Simulation summary

LAK gives AlZn₂Pt [#194] a near-Fermi-level density of states (DOS, window half-width ≈ 0.2 eV) of 0.212 states/eV per atom.

r²SCAN gives ScPS₂ [#15] a near-Fermi-level density of states (DOS, window half-width ≈ 0.2 eV) of 0.396 states/eV per atom.

r²SCAN gives NiCoFe₂Cu [#99] a near-Fermi-level density of states (DOS, window half-width ≈ 0.2 eV) of 0.686 states/eV per atom, a spin polarization near the Fermi level of -61.06 % and a largest atomic spin magnetic moment of 2.913 Bohr magnetons.

r²SCAN predicts that CoAgCuAl [Pmmm] (on the lattice of PtAgCuAl) has a near-Fermi-level density of states (DOS, window half-width ≈ 0.2 eV) of 0.317 states/eV per atom, a ⟨vF⟩ of 6.512 10⁵ m/s, a spin polarization near the Fermi level of -5.09 % and a largest atomic spin magnetic moment of 1.810 Bohr magnetons.

r2SCAN+SOC gives Cu₃Ti₂Hf₂ [#156] a near-Fermi-level density of states (DOS, window half-width ≈ 0.2 eV) of 1.173 states/eV per atom.

r²SCAN gives CoTi3Cu4 [P4mm] (+3.6% shear strain between [110] and [001]) a near-Fermi-level density of states (DOS, window half-width ≈ 0.2 eV) of 0.953 states/eV per atom, an energy relative to the unstrained structure of 3.841 meV atom⁻¹ and a shearing stress of 2.599 GPa.

BEEF-vdW predicts that Pd4CuAu [C2/m] has a near-Fermi-level density of states (DOS, window half-width ≈ 0.2 eV) of 1.411 states/eV per atom.

WC predicts that Nb₆Co [#139] ([001] axis strained uniaxially by +0.75%) has a near-Fermi-level density of states (DOS, window half-width ≈ 0.2 eV) of 1.089 states/eV per atom.

HSE predicts that InZn₂Rh₃ [#123] has a near-Fermi-level density of states (DOS, window half-width ≈ 0.2 eV) of 0.286 states/eV per atom, an isotropic shear modulus μ (Hill approximation) of 86.45 GPa, a modulus of elasticity (Hill average) of 223.8 GPa, a C11 of 264.8 GPa, a C12 of 135.8 GPa and a C13 of 139.7 GPa.

r²SCAN predicts that hexagonal zirconium monoxide (+1.5% equibiaxial strain in (0001)) has a near-Fermi-level density of states (DOS, window half-width ≈ 0.2 eV) of 0.043 states/eV per atom, an energy relative to the unstrained structure of 6.451 meV atom⁻¹ and a half-trace of the in-plane stress tensor (compression negative) of 5.329 GPa.

GGA-PBEsol gives PbSnV₆ [#200] (lattice fixed to that of V₆AlSn) a near-Fermi-level density of states (DOS, window half-width ≈ 0.2 eV) of 1.514 states/eV per atom, a C11 of 280.6 GPa, a C12 of 195.4 GPa and a C44 of -2.79 GPa.

HSE gives Hf4MoN4 [I4/m] (on the lattice of Hf4ZrN4) a near-Fermi-level density of states (DOS, window half-width ≈ 0.2 eV) of 0.190 states/eV per atom.

optB88-vdW predicts that Al₂InC [#194] (P = 2 GPa) has a near-Fermi-level density of states (DOS, window half-width ≈ 0.2 eV) of 0.135 states/eV per atom.

optB88-vdW predicts that carbon [#139] has a near-Fermi-level density of states (DOS, window half-width ≈ 0.2 eV) of 0.404 states/eV per atom and a ⟨vF⟩ of 7.802 10⁵ m/s.

r²SCAN gives Ta6WPd [I4/mmm] a near-Fermi-level density of states (DOS, window half-width ≈ 0.2 eV) of 0.540 states/eV per atom, an isotropic shear modulus μ (Hill approximation) of 84.33 GPa, a modulus of elasticity (Hill average) of 224.6 GPa, a C11 of 355.2 GPa, a C12 of 154.7 GPa and a C13 of 176.9 GPa.

TM predicts that Au₃Mn₂ [#139] has a near-Fermi-level density of states (DOS, window half-width ≈ 0.2 eV) of 0.395 states/eV per atom, a spin polarization near the Fermi level of -21.75 % and a largest atomic spin magnetic moment of 3.879 Bohr magnetons.

LDA predicts that Pb2H3Br [P-3m1] has a near-Fermi-level density of states (DOS, window half-width ≈ 0.2 eV) of 0.070 states/eV per atom.

LDA gives NiCuRb₂Cl₆ [#164] a near-Fermi-level density of states (DOS, window half-width ≈ 0.2 eV) of 0.769 states/eV per atom, a spin polarization near the Fermi level of -13.82 % and a largest atomic spin magnetic moment of 1.273 Bohr magnetons.

WC predicts that rock-salt indium phosphide [#225] (uniaxially strained by +2.4% along [110], zero transverse strain) has a near-Fermi-level density of states (DOS, window half-width ≈ 0.2 eV) of 0.565 states/eV per atom and a ⟨vF⟩ of 7.181 10⁵ m/s.

GGA-PBEsol gives Cu₂Hg₂S₃Te [#8] a near-Fermi-level density of states (DOS, window half-width ≈ 0.2 eV) of 0.525 states/eV per atom.

MVS predicts that Al₃Cu₂Pt [#164] has a near-Fermi-level density of states (DOS, window half-width ≈ 0.2 eV) of 0.191 states/eV per atom.

r²SCAN predicts that IrPtNiGa [P4/nmm] has a near-Fermi-level density of states (DOS, window half-width ≈ 0.2 eV) of 0.688 states/eV per atom, a spin polarization near the Fermi level of -50.39 % and a largest atomic spin magnetic moment of 0.960 Bohr magnetons.

SCAN predicts that Pb₃Ca [#221] (remark: doubtful) has a near-Fermi-level density of states (DOS, window half-width ≈ 0.2 eV) of 0.469 states/eV per atom and a ⟨vF⟩ of 4.895 10⁵ m/s.

HSE gives CoMn₅ [#189] a near-Fermi-level density of states (DOS, window half-width ≈ 0.2 eV) of 0.604 states/eV per atom.